At the r2SCAN level, Ge2Si [No. 140] shows an electronic density of states near the Fermi level (within about 0.2 eV) of 0.363 states/eV per atom. At the r²SCAN+SOC level, ZrAgGa2 [No. 123] shows a formation enthalpy of -0.41 eV per atom. According to LDA, InAlP2 [No. 115] (at 2 GPa) has a cell volume per atom of 21.8 Å³ per atom. At the PBEsol level, SrZnOTe [No. 186] (-0.75% biaxial strain in the (10-10) plane) shows a static k value of 11.6. At the SCAN0 level, cubic indium nitride shows a calculated Eg of 1.42 eV. In experiments on it, the band gap is 0.61 eV (zincblende, direct). At the GW (G₀W₀@HSE06) level, Ca2SnGeTe4 [No. 10] shows a calculated smallest valence-to-conduction band gap at the same k-point of 1.764 eV. At the r2SCAN level, Ti3Si4C7 [No. 160] shows a cell volume per atom of 11.5 Å³ per atom. According to MACE-MPA-0 (machine-learned potential), CaMgPtGaO6 [No. 146] has a C44 of 49.65 GPa, a frequency of the highest optical mode at Γ in the computed cell of 612.8 cm^-1, an enthalpy of mixing ΔH_mix from the R3 end members Mg2PtGaO6 and Ca2PtGaO6 of 34.19 meV/atom, a Poisson's ratio (Voigt–Reuss–Hill average) of 0.346, a polycrystalline P-wave velocity of 5.767 km s⁻¹ and a transverse sound velocity vt of the polycrystalline aggregate of 2.799 km s⁻¹. At the MACE-MPA-0 (machine-learned potential) level, MgInGa4S8 [No. 216] shows a formation enthalpy of -0.66 eV per atom. At the PBEsol level, Sr2Y [No. 139] shows a phonon-induced electrical resistivity parallel to the basal plane at room temperature of 100.1 micro-ohm cm, a c-axis electron-phonon resistivity at room temperature of 218.2 micro-ohm cm, a λ of 0.590 and an electron mean free path (EMFP) at room temperature of 2.004 nm. At the PET-MAD-S 1.6 (machine-learned potential) level, Rb2LiIrCl6 [No. 87] (remark: doubtful) shows a lowest q = 0 optical phonon frequency ν_opt (minus sign if imaginary) of 35.62 cm^-1. At the HSEsol level, Ti2FeIr2NiAl2 [No. 115] shows a lowest q = 0 optical phonon frequency ν_opt (minus sign if imaginary) of 131.4 cm^-1. According to r2SCAN, NaIF2 [P63/mmc] has a calculated Eg of 0.89 eV. At the PBEsol level, La4Sc2O9 [No. 8] shows a cell volume per atom of 15.8 Å³ per atom. According to PBEsol on HSE06 bands + spin-orbit coupling, chalcopyrite magnesium silicon phosphide has a μh (⊥ c, 300 K) of 217.1 cm²/Vs, a mobility of holes in the c direction at room temperature of 349.5 cm²/Vs, a hole mobility along the stress direction at room temperature of 349.5 cm²/Vs and an average hole mobility perpendicular to the stress at room temperature of 217.1 cm²/Vs. According to PBEsol, CaAlPO [No. 186] has a directional harmonic mean hole mass ⟨1/mh*⟩⁻¹ of 0.408 mₑ, a Hill shear modulus of 47.32 GPa, a Hill-averaged Young's modulus of 118.8 GPa, a C11 of 154.8 GPa and a C12 of 53.32 GPa. At the r2SCAN level, Sc2Te2Se [No. 9] shows a calculated Eg of 0.78 eV. At the PBEsol level, cubic Laves phase NbCr2 (-2.4% uniaxial strain along [110]) shows an electronic density of states near the Fermi level (within about 0.2 eV) of 1.130 states/eV per atom, a strain energy Es of 4.717 meV/atom and a uniaxial stress (+ tensile, − compressive) of -4.695 GPa. According to PBEsol, WMo2AlN4 [No. 156] has a calculated Eg of 0.00 eV. At the vdW-DF3-opt2 level, Mg2Zn2SeTe3 [Cm] shows a directional harmonic mean hole mass ⟨1/mh*⟩⁻¹ of 0.293 mₑ. According to PET-OMAD-S (machine-learned potential), AlCdPt2In2 [No. 115] (remark: without LO-TO splitting) has a highest phonon wavenumber at q = 0 (without LO–TO splitting) of 231 cm^-1. At the r2SCAN level, Zn5S2Te3 [I-4m2] (remark: without LO-TO splitting) shows a highest phonon wavenumber at q = 0 (without LO–TO splitting) of 285 cm^-1. At the BEEF-vdW level, PdAuCuSn2 [No. 156] shows a formation enthalpy of -0.17 eV per atom. According to optB86b-vdW, Cu2Te2S [No. 12] (+3% biaxial strain in the (001) plane, other dimensions held) has a calculated Eg of 0.00 eV. At the HSE06 level, CrFeSe2 [No. 115] (remark: not the ground state; doubtful: it includes the strain energy of another functional's geometry) shows a formation enthalpy of -0.19 eV per atom. According to HSE06, Ca2SnS3 [P-3m1] has a calculated Eg of 2.27 eV. According to HSE06, Sr6Ca2N4Se [No. 160] (-0.8% biaxial strain in the (0001) plane) has a lattice parameter a of 7.704 Å, a lattice parameter c of 20.05 Å, a density of 3.582 g/cm³, an average nearest-neighbor distance of 2.558 Å, a shortest Ca–neighbor distance in the first coordination shell of 2.441 Å and a longest Ca bond length in the first coordination shell of 2.678 Å. At the PBEsol level, WRu2Cu [No. 40] shows an electronic density of states near the Fermi level (within about 0.2 eV) of 0.746 states/eV per atom, a Hill shear modulus of 117.9 GPa, a Hill-averaged Young's modulus of 312.5 GPa, a Poisson's ratio (Voigt–Reuss–Hill average) of 0.325, a polycrystalline P-wave velocity of 5.718 km s⁻¹ and a transverse sound velocity vt of the polycrystalline aggregate of 2.913 km s⁻¹. According to rVV10, VSn2S5Se [No. 156] has an electronic density of states near the Fermi level (within about 0.2 eV) of 0.296 states/eV per atom, an electron spin polarization in an energy window around EF of 88.97 % and a highest spin moment of any atom of 1.192 μB. According to rVV10, MgNbVO2F8 [Cm] (remark: without LO-TO splitting) has a highest phonon wavenumber at q = 0 (without LO–TO splitting) of 1065 cm^-1. According to PBEsol, ZrV2C2 [No. 71] has a lowest q = 0 optical phonon frequency ν_opt (minus sign if imaginary) of 187.5 cm^-1, a λ of 0.205 and an electron mean free path (EMFP) at room temperature of 11.73 nm. According to r²SCAN+SOC, LuScCF2 [C2/m] (remark: doubtful) has a conduction-band effective mass of 0.63 mₑ.